{"compound": "Rb2NaMoCl6", "space_group": "Fm-3m", "method": "r2SCAN+U+rVV10", "density [g/cc]": 3.11, "energy above the convex hull of competing phases [meV per atom]": -18}
{"compound": "Hf2ZrN4", "space_group": "Pnma", "method": "r²SCAN", "density [g/cc]": 10.30, "energy above the convex hull of competing phases [meV per atom]": 58, "energy of cohesion [eV atom⁻¹]": 7.19}
{"compound": "Au9Ge2O8(NO3)", "space_group": "P1", "method": "r²SCAN", "density [g/cc]": 9.91, "energy above the convex hull of competing phases [meV per atom]": 217, "energy of cohesion [eV atom⁻¹]": 3.58}
{"compound": "Ba4Pd3", "space_group": "I-43d", "method": "r²SCAN", "density [g/cc]": 6.10, "energy above the convex hull of competing phases [meV per atom]": 19, "energy of cohesion [eV atom⁻¹]": 3.43, "electronic DOS g(E_F) [per eV per atom]": 0.41}
{"compound": "Mg4OF6", "space_group": "P4_2/nmc", "method": "r²SCAN", "density [g/cc]": 3.34, "energy above the convex hull of competing phases [meV per atom]": 86, "energy of cohesion [eV atom⁻¹]": 4.95}
{"compound": "PbZr2TiO8", "space_group": "P2", "method": "r²SCAN", "density [g/cc]": 6.43, "energy above the convex hull of competing phases [meV per atom]": 44, "energy of cohesion [eV atom⁻¹]": 6.37}
{"compound": "AgCuCdSiTe4", "space_group": "I-4", "method": "r²SCAN", "density [g/cc]": 5.76, "energy above the convex hull of competing phases [meV per atom]": 10, "energy of cohesion [eV atom⁻¹]": 2.92}
{"compound": "TiSn2Se4", "space_group": "Pbam", "method": "r2SCAN+rVV10", "density [g/cc]": 5.34, "energy above the convex hull of competing phases [meV per atom]": 62, "energy of cohesion [eV atom⁻¹]": 4.01}
{"compound": "GdZnGe", "space_group": "P6_3/mmc", "method": "r²SCAN", "density [g/cc]": 7.94, "energy above the convex hull of competing phases [meV per atom]": -68, "energy of cohesion [eV atom⁻¹]": 3.87, "electronic DOS g(E_F) [per eV per atom]": 0.18}
{"compound": "Tl2Se", "space_group": "P-3m1", "system": "no spin", "method": "r²SCAN", "density [g/cc]": 8.11, "energy of cohesion [eV atom⁻¹]": 2.67, "electronic DOS g(E_F) [per eV per atom]": 0.02, "experiment": "Tl2Se (phase not stated): density 9.05 g/cm³ (298 K), cohesive energy 2.37 eV per atom (heats of formation)"}
{"compound": "In2SiI8", "space_group": "C2/m", "method": "r2SCAN+rVV10", "density [g/cc]": 4.69, "energy above the convex hull of competing phases [meV per atom]": 117, "energy of cohesion [eV atom⁻¹]": 2.40}
{"compound": "Ca5Sb2Te2", "space_group": "Cmce", "method": "r²SCAN", "density [g/cc]": 4.09, "energy above the convex hull of competing phases [meV per atom]": 29, "energy of cohesion [eV atom⁻¹]": 3.74}
{"compound": "CsCuZrSe3", "space_group": "Cmcm", "method": "r²SCAN", "density [g/cc]": 5.36, "energy above the convex hull of competing phases [meV per atom]": -76, "energy of cohesion [eV atom⁻¹]": 4.32}
{"compound": "YAsO3", "space_group": "P2_1/m", "method": "r²SCAN", "density [g/cc]": 5.60, "energy above the convex hull of competing phases [meV per atom]": 88, "energy of cohesion [eV atom⁻¹]": 5.68}
{"compound": "ZnAl2GeN4", "space_group": "Pmn2_1", "method": "r²SCAN", "density [g/cc]": 4.73, "energy above the convex hull of competing phases [meV per atom]": -3, "energy of cohesion [eV atom⁻¹]": 4.95}
{"compound": "Sc2Zn3Ga3", "space_group": "Pmmm", "method": "r²SCAN", "density [g/cc]": 6.25, "energy above the convex hull of competing phases [meV per atom]": 32, "energy of cohesion [eV atom⁻¹]": 3.08, "electronic DOS g(E_F) [per eV per atom]": 0.38}
{"compound": "Bi8Sb7AsO32", "space_group": "P-1", "method": "r²SCAN", "density [g/cc]": 8.33, "energy above the convex hull of competing phases [meV per atom]": 22, "energy of cohesion [eV atom⁻¹]": 4.15}
{"compound": "Ag16PdSn7Te16Se8", "space_group": "Pm", "method": "r2SCAN+rVV10", "density [g/cc]": 6.09, "energy above the convex hull of competing phases [meV per atom]": 88, "energy of cohesion [eV atom⁻¹]": 3.07, "electronic DOS g(E_F) [per eV per atom]": 0.11}
{"compound": "Li2PtAl", "space_group": "F-43m", "method": "r²SCAN", "density [g/cc]": 7.21, "energy above the convex hull of competing phases [meV per atom]": -17, "energy of cohesion [eV atom⁻¹]": 3.83, "electronic DOS g(E_F) [per eV per atom]": 0.33}
{"compound": "Co4Al20O", "space_group": "P-42m", "system": "no spin", "method": "r²SCAN", "density [g/cc]": 3.49, "energy of cohesion [eV atom⁻¹]": 4.13, "electronic DOS g(E_F) [per eV per atom]": 0.19}
{"compound": "TlGeF5", "space_group": "C2/c", "method": "r²SCAN", "density [g/cc]": 5.64, "energy above the convex hull of competing phases [meV per atom]": -21, "energy of cohesion [eV atom⁻¹]": 3.99}
{"compound": "Nb3Fe3N", "space_group": "Fd-3m", "system": "no spin", "method": "r²SCAN", "density [g/cc]": 8.71, "energy of cohesion [eV atom⁻¹]": 5.72, "electronic DOS g(E_F) [per eV per atom]": 0.674}
{"compound": "MgHgZn2Se4", "space_group": "I-4", "method": "r2SCAN+rVV10", "density [g/cc]": 5.62, "energy above the convex hull of competing phases [meV per atom]": 21, "energy of cohesion [eV atom⁻¹]": 2.90}
{"compound": "ScAgGe", "space_group": "P-62m", "method": "r²SCAN", "density [g/cc]": 6.79, "energy above the convex hull of competing phases [meV per atom]": -5, "energy of cohesion [eV atom⁻¹]": 4.19, "electronic DOS g(E_F) [per eV per atom]": 0.15}
{"compound": "TlGd7Mo12O48", "space_group": "Cm", "method": "r²SCAN", "density [g/cc]": 4.57, "energy above the convex hull of competing phases [meV per atom]": 15, "energy of cohesion [eV atom⁻¹]": 6.00}
{"compound": "SrCa15Al24O52", "space_group": "R3m", "method": "r²SCAN", "density [g/cc]": 2.63, "energy above the convex hull of competing phases [meV per atom]": 40, "energy of cohesion [eV atom⁻¹]": 6.18}
{"compound": "NiRhAs", "space_group": "Pnma", "method": "r²SCAN", "density [g/cc]": 10.03, "energy above the convex hull of competing phases [meV per atom]": 32, "energy of cohesion [eV atom⁻¹]": 4.72, "electronic DOS g(E_F) [per eV per atom]": 0.26, "experiment": "NiRhAs (zaccariniite, P4/nmm): density 10.09 g/cm³"}
{"compound": "Ga4GeSb2Te", "space_group": "I-4", "method": "r2SCAN+rVV10", "density [g/cc]": 5.50, "energy above the convex hull of competing phases [meV per atom]": 5, "energy of cohesion [eV atom⁻¹]": 3.25}
{"compound": "Ti2S", "space_group": "Pnnm", "method": "r²SCAN", "density [g/cc]": 4.84, "energy above the convex hull of competing phases [meV per atom]": -46, "energy of cohesion [eV atom⁻¹]": 5.32, "electronic DOS g(E_F) [per eV per atom]": 0.62, "experiment": "density 4.6 g/cm³"}
{"compound": "AgAsO3", "space_group": "R-3", "method": "r2SCAN+rVV10", "density [g/cc]": 6.50, "energy above the convex hull of competing phases [meV per atom]": -45, "energy of cohesion [eV atom⁻¹]": 3.97}
{"compound": "Ta2Fe3Ga", "space_group": "P63/mmc", "method": "r²SCAN", "density [g/cc]": 12.17, "energy above the convex hull of competing phases [meV per atom]": -40, "energy of cohesion [eV atom⁻¹]": 5.65, "electronic DOS g(E_F) [per eV per atom]": 0.67}
{"compound": "HfMnB3", "space_group": "Cmcm", "system": "no spin", "method": "r²SCAN", "density [g/cc]": 9.60, "energy of cohesion [eV atom⁻¹]": 6.24, "electronic DOS g(E_F) [per eV per atom]": 0.536}